Simulation summary

## monoclinic C<sub>16</sub>H<sub>12</sub>ClNO<sub>2</sub>S [Cc, monoclinic]
r2SCAN+rVV10 results
b-axis hole effective mass: 3.3 m0
effective hole mass along a direction tilted 4° from the c axis: 37 m0

## AgMnIO6 [P312]
r2SCAN results
valence-band hole effective mass within the ab plane: 2.0 m0
effective mass of holes in the c direction: 0.97 m0

## monoclinic rubidium mercury chloride RbHgCl<sub>3</sub> [C2/m, monoclinic]
r2SCAN+rVV10 results
b-axis hole effective mass: 1.4 m0
hole effective mass at 24° from [10−1]: 4.8 m0
hole effective mass at 29° from [101]: 7.5 m0

## trigonal sodium zinc rhodium fluoride NaZnRhF<sub>6</sub> [P-31c, trigonal]
r2SCAN results
valence-band hole effective mass within the ab plane: 26 m0

## orthorhombic ordered Ga<sub>0.5</sub>Al<sub>0.5</sub>Br<sub>2</sub> [Pnna, orthorhombic]
r2SCAN+rVV10 results
effective mass of holes in the c direction: 2.6 m0
m<sub>h</sub>* (∥ a): 3.3 m0
b-axis hole effective mass: 6.0 m0

## monoclinic potassium bismuth tin fluoride KBiSn<sub>2</sub>F<sub>8</sub> [P2/m, monoclinic]
r2SCAN+rVV10 results
effective mass of holes in the c direction: 0.81 m0
b-axis hole effective mass: 1.5 m0

## wittichenite (Cu<sub>3</sub>BiS<sub>3</sub>)
r2SCAN results
effective mass of holes in the c direction: 0.65 m0
m<sub>h</sub>* (∥ a): 1.5 m0
b-axis hole effective mass: 4.2 m0

## tetragonal MnLi<sub>4</sub>Cl<sub>6</sub>F [I-4m2, tetragonal]
r2SCAN+U results
valence-band hole effective mass within the ab plane: 3.7 m0
effective mass of holes in the c direction: 1.2 m0

## monoclinic As<sub>5</sub>Te<sub>7</sub>I [Cm, monoclinic]
r2SCAN+rVV10 results
b-axis hole effective mass: 0.19 m0
hole effective mass at 4° from [10−1]: 1.2 m0
hole effective mass at 3° from [101]: 3.3 m0

## K2Zr7Cl18 [P-1]
r2SCAN+rVV10 results
effective hole mass along a direction tilted 17° from the c axis: 44 m0

## cotunnite-type calcium dihydride
r2SCAN results
b-axis hole effective mass: 1.3 m0
m<sub>h</sub>* (∥ a): 1.6 m0
effective mass of holes in the c direction: 3.4 m0

## Ba2CuCl6 [P21/c]
r2SCAN+rVV10 results
b-axis hole effective mass: 12 m0
hole effective mass at 11° from [10−1]: 15 m0
hole effective mass at 25° from [101]: 17 m0

## rhombohedral bismuth aluminum bromide Bi<sub>5</sub>Al<sub>3</sub>Br<sub>12</sub> [R-3c, rhombohedral]
r2SCAN+rVV10 results
valence-band hole effective mass within the ab plane: 6.9 m0
effective mass of holes in the c direction: 4.0 m0

## trigonal TaFe<sub>3</sub>Ra<sub>3</sub>Si<sub>2</sub>O<sub>14</sub> [P321, trigonal]
r2SCAN+U results
valence-band hole effective mass within the ab plane: 6.8 m0
effective mass of holes in the c direction: 6.5 m0

## CsLi6TaO6 [R-3m]
r2SCAN results
valence-band hole effective mass within the ab plane: 1.6 m0
effective mass of holes in the c direction: 4.2 m0

## rhombohedral YAlO<sub>3</sub> (yttrium monoaluminate) [R-3c, rhombohedral]
r2SCAN results
valence-band hole effective mass within the ab plane: 3.0 m0
effective mass of holes in the c direction: 0.57 m0

## orthorhombic In<sub>2</sub>YIO<sub>8</sub> [Cmmm, orthorhombic]
r2SCAN results
m<sub>h</sub>* (∥ a): 0.30 m0
effective mass of holes in the c direction: 14 m0

## Sr4N2BrCl [P2/m]
r2SCAN results
b-axis hole effective mass: 11 m0
m<sub>h</sub>* (∥ a): 12 m0
effective hole mass along the ab-plane normal: 41 m0

## monoclinic sodium lithium palladium fluoride NaLi<sub>2</sub>PdF<sub>8</sub> [P2/m, monoclinic]
r2SCAN results
hole band mass in a direction inclined at 2° to [100]: 3.7 m0
hole effective mass at 2° from the normal to the ab plane: 4.7 m0

## hexagonal V<sub>2</sub>Ba<sub>3</sub>Se<sub>3</sub>S<sub>4</sub> [P6<sub>3</sub>, hexagonal]
r2SCAN+rVV10 results
valence-band hole effective mass within the ab plane: 21 m0
effective mass of holes in the c direction: 0.62 m0

## Na2TlInS4 [P2/m]
r2SCAN results
b-axis hole effective mass: 0.78 m0
hole band mass in a direction inclined at 4° to [100]: 1.4 m0
hole effective mass at 4° from the normal to the ab plane: 9.9 m0

## Ba3CaFe2O9 [P63/mmc]
r2SCAN+U results
valence-band hole effective mass within the ab plane: 2.4 m0
effective mass of holes in the c direction: 4.3 m0

## monoclinic MgF<sub>2</sub>·2H<sub>2</sub>O [C2/m, monoclinic]
r2SCAN+rVV10 results
effective hole mass along a direction tilted 16° from the c axis: 1.4 m0
hole effective mass m<sub>h</sub>* at 16° from the (100) normal: 3.2 m0

## CdI2-type titanium(II) chloride
r2SCAN+U+rVV10 results
valence-band hole effective mass within the ab plane: 5.9 m0